Computed values

Q: What does rev-vdW-DF2//r2SCAN+rVV10 give for the etch reaction HfO2(s) + 4 CH3OH(g) → Hf(OCH3)4(g) + 2 H2O(g) of crystalline HfO$_{2}$ [P21/c] (remark: only r2SCAN+rVV10 has a lab check's verdict)?
A: The overall reaction energy per atom removed is 1.51 eV.

Q: What does HSE06-D3(BJ)//r2SCAN+rVV10 give for the etch reaction SnF4(s) + 2 PMe3(g) → SnF4(PMe3)2(g) of bulk SnF4 [I4/mmm] (remark: only r2SCAN+rVV10 has a lab check's verdict)?
A: The overall reaction energy per atom removed is -0.85 eV.

Q: What does ωB97M-V//r2SCAN+rVV10 give for the reaction La* + 3 F* + SiI4(g) → La vacancy + LaF2I(g) + SiFI3(g) at a top La atom (originally bonded to 9 F) on LaF$_{3}$(0001) (1.33 nm² cell) (remark: r2SCAN+rVV10 missed its lab check on which materials etch)?
A: The overall reaction energy per atom removed is 5.89 eV.

Q: What does r2SCAN+rVV10 give for the reaction Al* + 3 F* + 2 HCl(g) → Al vacancy + AlFCl2(g) + 2 HF(g) at a top Al atom (originally bonded to 2 O and 2 F) on a-Al$_{2}$O$_{3}$ with 7.2 F/nm² (1.11 nm² cell) (remark: this method missed its lab check on which materials etch; one patch of a glass that a learned potential made; the surface is metastable, as it has a lower form)?
A: The overall reaction energy per atom removed is 3.76 eV.

Task: estimate the r2SCAN+rVV10 result for the etch reaction ZrF4(s) + 2 CO(g) → ZrF4(CO)2(g) of crystalline ZrF$_{4}$ [C2/c].
Answer: overall reaction energy per atom removed 1.97 eV

Q: What does r2SCAN+rVV10 give for the reaction Al* + 3 F* + 3 Zn(C2H5)2(g) → Al vacancy + Al(C2H5)3(g) + 3 ZnF(C2H5)(g) at a top Al atom (originally bonded to 5 F) on amorphous AlF3 (1.39 nm² cell) (remark: this method missed its lab check on which materials etch; one site of one small amorphous model)?
A: The overall reaction energy per atom removed is 6.70 eV.

Task: estimate the rev-vdW-DF2//r2SCAN+rVV10 result for the reaction Zr* + 4 F* + 2 THF(g) → Zr vacancy + ZrF4(THF)2(g) at a top Zr atom (originally bonded to 6 F) on β-ZrF4(100) (1.54 nm² cell) (remark: not checked against measurements).
Answer: overall reaction energy per atom removed 0.91 eV

Task: estimate the HSE06-D3(BJ)//r2SCAN+rVV10 result for the reaction Hf* + 4 Cl* + 3 H(Me2amd)(g) → Hf vacancy + HfCl(Me2amd)3(g) + 3 HCl(g) (Me2amd = N,N'-dimethylacetamidinate) at a top Hf atom (originally bonded to 4 O and 3 Cl) on Cl-terminated ($\bar{1}$11) surface of monoclinic HfO$_{2}$ with 9.2 Cl atoms per nm² (1.31 nm² cell) (remark: r2SCAN+rVV10 missed its lab check on which materials etch; includes the strain of a crowded layer; may include a rearrangement of the surface).
Answer: overall reaction energy per atom removed 2.42 eV

Q: What does HSE06-D3(BJ)//r2SCAN+rVV10 give for the reaction In* + 3 F* + HCOOH(g) → In vacancy + InF2(HCOO)(g) + HF(g) at a top In atom (originally bonded to 3 O and 3 F) on F-terminated bixbyite In$_{2}$O$_{3}$(111) (3.4 F nm⁻²) (1.78 nm² cell) (remark: r2SCAN+rVV10 missed its lab check on which materials etch)?
A: The overall reaction energy per atom removed is 5.57 eV.

Task: estimate the RPBE//r2SCAN+rVV10 result for the reaction Ga* + 3 F* + Sn(acac)2(g) → GaF2(acac)(g) + SnF(acac)(g) at the added Ga atom (originally bonded to 6 F) on GaF$_{3}$(01$\bar{1}$2) carrying one additional GaF$_{3}$ formula unit (2.01 nm² cell) (remark: r2SCAN+rVV10 missed its lab check on which materials etch).
Answer: overall reaction energy per atom removed -0.35 eV

Task: estimate the rev-vdW-DF2//r2SCAN+rVV10 result for the reaction Y* + 3 Hhfac(g) → Y vacancy holding 3 H + Y(hfac)3(g) at a top Y atom (originally bonded to 5 O) on bare bixbyite Y2O3(111) (1.94 nm² cell) (remark: r2SCAN+rVV10 missed its lab check on which materials etch).
Answer: overall reaction energy per atom removed -1.90 eV

Task: estimate the r2SCAN+rVV10 result for the reaction Al* + 3 F* + 2 Sn(acac)2(g) → Al vacancy + AlF(acac)2(g) + 2 SnF(acac)(g) at a top Al atom (originally bonded to 4 F and 2 O) on amorphous AlOF model (in a rebuilt form of the surface, 1.39 nm² cell) (remark: this method missed its lab check on which materials etch; one site of one small amorphous model).
Answer: overall reaction energy per atom removed 4.02 eV

Q: What does RPBE//r2SCAN+rVV10 give for the reaction Ga* + 3 F* + 3 CH3SH(g) → Ga vacancy + Ga(SCH3)3(g) + 3 HF(g) at a top Ga atom (originally bonded to 3 F and 2 O) on F-terminated β-Ga$_{2}$O$_{3}$(010) (11.6 F/nm²) (1.37 nm² cell) (remark: r2SCAN+rVV10 missed its lab check on which materials etch; the surface is metastable, as it has a lower form)?
A: The overall reaction energy per atom removed is 1.91 eV.

Q: What does rev-vdW-DF2//r2SCAN+rVV10 give for the reaction Sn* + 4 CH3OH(g) → Sn vacancy holding 4 H + Sn(OCH3)4(g) at a top Sn atom (originally bonded to 5 O) on (110) face of rutile SnO$_{2}$ without adsorbates (1.29 nm² cell) (remark: r2SCAN+rVV10 missed its lab check on which materials etch; sensitive to the slab's thickness)?
A: The overall reaction energy per atom removed is -0.33 eV.

Q: What does ωB97M-V//r2SCAN+rVV10 give for the etch reaction NiCl2(s) + TMEDA(g) → NiCl2(TMEDA)(g) (TMEDA = tetramethylethylenediamine) of bulk NiCl2 [R-3m] (remark: only r2SCAN+rVV10 has a lab check's verdict)?
A: The overall reaction energy per atom removed is 0.12 eV.

Task: estimate the HSE06-D3(BJ)//r2SCAN+rVV10 result for the reaction Sc* + 3 F* + 3 Sn(acac)2(g) → Sc vacancy + Sc(acac)3(g) + 3 SnF(acac)(g) at a top Sc atom (originally bonded to 6 F) on ScF$_{3}$(100) surface at a six-coordinate site (1.62 nm² cell) (remark: r2SCAN+rVV10 missed its lab check on which materials etch; includes a rearrangement of the surface; the vacancy's form may be peculiar to r2SCAN+rVV10).
Answer: overall reaction energy per atom removed 3.06 eV